r2SCAN+rVV10 gives tetrakis(dimethylamido)hafnium adsorbed on a full inhibitor layer of bis(dimethylamino)dimethylsilane (bound by SiMe2(NMe2)2 + H* → SiC4H12N* + C2H7N; 1.8 per nm²) on OH-terminated amorphous Al2O3 (7.2 OH nm⁻²) (1.11 nm² supercell) (remark: not checked against measurements; one patch of a glass that a learned potential made; the slab has a lower form) a molecular adsorption energy (negative if bound) of -0.64 eV.

optB88-vdW//r2SCAN+rVV10 predicts that MoO2Cl2 adsorbed on a full inhibitor layer of acetylacetone (enol) (bound by Hacac → C5H7O2* + ½ H2; 2.7 per nm²) on clean (110) surface of tungsten (1.48 nm² supercell) (remark: not checked against measurements; it binds more strongly between the inhibitors) has a molecular adsorption energy (negative if bound) of -0.68 eV.

rev-vdW-DF2//r2SCAN+rVV10 gives bis(ethylcyclopentadienyl)ruthenium adsorbed on a full inhibitor layer of acetic acid (bound by AcOH + OH* → C2H3O2* + H2O; 5.7 per nm²) on wurtzite CoO(0001) with 5.7 bridging OH per nm² (a model of cobalt's native oxide) (1.40 nm² cell) (remark: not checked against measurements; this method nearly closes the oxide's gap) a molecular adsorption energy (negative if bound) of -0.55 eV.

optB88-vdW//r2SCAN+rVV10 gives bis(2,4-dimethylpentadienyl)ruthenium adsorbed on a-Si3N4 slab terminated by NH2 (4.3 nm⁻²) and NH (4.3 nm⁻²) (1.16 nm² supercell) (remark: not checked against measurements; one patch of a glass that a learned potential made; the slab has a lower form) a molecular adsorption energy (negative if bound) of -1.03 eV.

r2SCAN+rVV10 predicts that tetrakis(dimethylamido)hafnium adsorbed on a full inhibitor layer of bis(dimethylamino)dimethylsilane (bound by SiMe2(NMe2)2 → SiC4H12N* + C2H6N*; 1.1 per nm²) on bare TiN(100) (1.78 nm² cell) (remark: not checked against measurements) has a molecular adsorption energy (negative if bound) of -0.86 eV.

rev-vdW-DF2//r2SCAN+rVV10 predicts that bis(ethylcyclopentadienyl)ruthenium adsorbed on a full inhibitor layer of acetic acid (bound by AcOH + OH* → C2H3O2* + H2O; 6.7 per nm²), less one molecule per cell, on OH-terminated amorphous HfO2 (6.7 OH nm⁻²) (1.19 nm² supercell) (remark: not checked against measurements; one patch of a glass that a learned potential made) has a molecular adsorption energy (negative if bound) of -0.60 eV.

RPBE//r2SCAN+rVV10 predicts that acetylacetone (enol) adsorbed on clean (110) surface of molybdenum (1.12 nm² supercell) (remark: not checked against measurements) has a molecular adsorption energy (negative if bound) of -0.61 eV.

optB88-vdW//r2SCAN+rVV10 predicts that tetrakis(dimethylamido)hafnium adsorbed on a full inhibitor layer of methanesulfonic acid (bound by MeSO3H + OH* → CH3SO3* + H2O; 3.4 per nm²) on OH-terminated amorphous SiO2 (4.1 OH nm⁻²) (1.45 nm² supercell) (remark: not checked against measurements; one patch of a glass that a learned potential made; the adsorbed precursor has a lower state, perhaps behind a barrier; the slab has a lower form) has a molecular adsorption energy (negative if bound) of -1.09 eV.

r2SCAN+rVV10 gives H2 adsorbed on a full inhibitor layer of methanethiol (bound by MeSH → CH3S* + ½ H2; 6.1 per nm²) on clean (111) surface of copper (1.48 nm² supercell) (remark: this method missed its lab check on layers' densities and losses) a molecular adsorption energy (negative if bound) of -0.05 eV.

optB88-vdW//r2SCAN+rVV10 gives (cyclopentadienyl)tris(dimethylamido)hafnium adsorbed on a full inhibitor layer of CF3COOH (bound by CF3COOH → C2O2F3* + ½ H2; 6.3 per nm²) on clean (0001) surface of ruthenium (1.57 nm² supercell) (remark: not checked against measurements; the adsorbed precursor is ionized, so this holds only at about one per cell) a molecular adsorption energy (negative if bound) of -1.10 eV.

rev-vdW-DF2//r2SCAN+rVV10 gives H2 adsorbed on amorphous Ta2O5 slab with a surface OH density of 4.7 nm⁻² after a single ligand exchange between Ru(EtCp)2 and O-H* giving O-Ru(EtCp)* and HEtCp (1.27 nm² supercell) (remark: not checked against measurements; one patch of a glass that a learned potential made; the adsorbed molecule has a nearly broken bond; the slab has a lower form) a molecular adsorption energy (negative if bound) of -0.37 eV.

r2SCAN+rVV10 predicts that MoO2Cl2 adsorbed on a full inhibitor layer of ethanol (bound by EtOH → C2H5O* + H*; 5.1 per nm²) on bare C54-TiSi2(001) slab (1.57 nm² supercell) (remark: not checked against measurements; it binds more strongly between the inhibitors; the slab has a lower form) has a molecular adsorption energy (negative if bound) of -0.56 eV.

optB88-vdW//r2SCAN+rVV10 predicts that MoO2Cl2 adsorbed on a full inhibitor layer of butylphosphonic acid (bound by BuPO3H2 + OH* → PC4H10O3* + H2O; 3.4 per nm²), less one molecule per cell, on amorphous MoO3 with 4.1 OH per nm² (a model of molybdenum's native oxide) (1.46 nm² cell) (remark: not checked against measurements; one patch of a glass that a learned potential made; the reference layer relaxed to a lower form) has a molecular adsorption energy (negative if bound) of -0.80 eV.

optB88-vdW//r2SCAN+rVV10 predicts that HfCl4 adsorbed on a full inhibitor layer of (dimethylamino)trimethylsilane (bound by SiMe3(NMe2) + H* → SiC3H9* + C2H7N; 3.0 per nm²) on hydroxylated monoclinic ZrO2(-111) with 4.5 bridging OH nm⁻² (1.33 nm² supercell) (remark: not checked against measurements) has a molecular adsorption energy (negative if bound) of -0.46 eV.

rev-vdW-DF2//r2SCAN+rVV10 gives SiH3Cl adsorbed on clean p(2×2)-reconstructed Ge(100) surface with asymmetric dimers (1.28 nm² supercell) (remark: this method missed its lab check on desorption) a molecular adsorption energy (negative if bound) of -0.39 eV.

ωB97M-V//r2SCAN+rVV10 predicts that PH3 adsorbed on amorphous Si2N2O surface terminated with 1.7 NH2, 3.4 OH and 3.4 NH groups per nm² (1.18 nm² supercell) (remark: not checked against measurements; one patch of a glass that a learned potential made; the slab has a lower form) has a molecular adsorption energy (negative if bound) of -0.37 eV.

rev-vdW-DF2//r2SCAN+rVV10 gives bis(ethylcyclopentadienyl)ruthenium adsorbed on a full inhibitor layer of (dimethylamino)trimethylsilane (bound by SiMe3(NMe2) + H* → SiC3H9* + C2H7N; 2.7 per nm²) on amorphous WO3 surface bearing 4.1 OH groups per square nanometer, a model of the native oxide on W metal (1.46 nm² supercell) (remark: not checked against measurements; one patch of a glass that a learned potential made) a molecular adsorption energy (negative if bound) of -0.61 eV.

rev-vdW-DF2//r2SCAN+rVV10 gives tetrakis(dimethylamido)titanium adsorbed on a full inhibitor layer of (dimethylamino)trimethylsilane (bound by SiMe3(NMe2) + H* → SiC3H9* + C2H7N; 3.4 per nm²), less one molecule per cell, on OH-terminated amorphous TiO2 (4.1 OH nm⁻²) (1.46 nm² supercell) (remark: not checked against measurements; one patch of a glass that a learned potential made) a molecular adsorption energy (negative if bound) of -0.72 eV.

optB88-vdW//r2SCAN+rVV10 gives HfCl4 adsorbed on OH-terminated amorphous InGaZnO4 (6.9 OH nm⁻²) (1.16 nm² supercell) (remark: not checked against measurements; includes a rearrangement of the surface; one patch of a glass that a learned potential made; the adsorbed molecule has a nearly broken bond; the slab has a lower form) a molecular adsorption energy (negative if bound) of -3.08 eV.